Benchmark for YCo4B4 (P42/nmc)

### Lattice constant c
| source | value | notes |
|---|---|---|
| PBE | 6.974 Å | calculated |
| expt. | 7.015 Å | 298 K |

### Lattice constant a
| source | value | notes |
|---|---|---|
| PBE | 5.004 Å | calculated |
| expt. | 5.028 Å | 298 K |